Calculated properties

Mo₄Ru in #166, (11-23) slab by r2SCAN meta-GGA → surface energy 3.00 J/m2
defect chalcopyrite ZnGa₂S₄ in #82, (100) slab by r²SCAN+rVV10 → surface energy 0.77 J/m2
V₅Ge₂B in #140, (310) slab by r2SCAN meta-GGA → surface energy 2.43 J/m2
Mg2HgZn2Se5 in C2, (30-1) surface by r2SCAN meta-GGA → surface energy 0.42 J/m2
Lu₃Fe₇Co₂ in #166, (01-15) slab by r2SCAN meta-GGA → surface energy 1.99 J/m2
Ag₆SiO₄(SO₄) in #141, (213) slab by r2SCAN meta-GGA → surface energy 0.62 J/m2
Li3Sc5O8 in P-4m2, (100) surface by r2SCAN meta-GGA → surface energy 1.08 J/m2
Pt3Te2 in R32, (11-20) surface by r2SCAN meta-GGA → surface energy 0.78 J/m2
NaEr₄Ge₄ in #62, (121) slab by r2SCAN meta-GGA → surface energy 1.11 J/m2
Ti₃Co₅ in #65, (221) slab by r2SCAN meta-GGA → surface energy 2.35 J/m2
Ba₂Ta₅O₉ in #123, (100) slab by r2SCAN meta-GGA → surface energy 1.43 J/m2
CaRhP in #198, (520) slab by r2SCAN meta-GGA → surface energy 1.29 J/m2
ω-RuCu₂Al₇, (110) slab by r2SCAN meta-GGA → surface energy 1.42 J/m2
CsCl-type CsAu in #221, (110) slab by r2SCAN meta-GGA → surface energy 0.19 J/m2
Rh4SnSb12 in Im-3, (110) surface by r2SCAN meta-GGA → surface energy 0.75 J/m2
Pt3AuB in P-62m, (21-30) surface by r2SCAN meta-GGA → surface energy 1.43 J/m2
DyFe2B2 in I4/mmm, (001) surface by r2SCAN meta-GGA → surface energy 2.14 J/m2
AgCuAl₂Se₄ in #121, (103) slab by r2SCAN meta-GGA → surface energy 0.41 J/m2
Ga₂TeSe₂ in #109, (103) slab by r2SCAN meta-GGA → surface energy 0.51 J/m2
Hf3Sn in I4/mmm, (100) surface by r2SCAN meta-GGA → surface energy 1.70 J/m2
Ni2Sb3 in P63/mmc, (0001) surface, no spin by r2SCAN meta-GGA → surface energy 0.31 J/m2
Ba₅Bi₃O in #69, (111) slab by r2SCAN meta-GGA → surface energy 0.47 J/m2
Ta6Mo5Co in Immm, (123) surface by r2SCAN meta-GGA → surface energy 2.86 J/m2
Sr2CaWO6 in I4/m, (110) surface by r2SCAN meta-GGA → surface energy 1.04 J/m2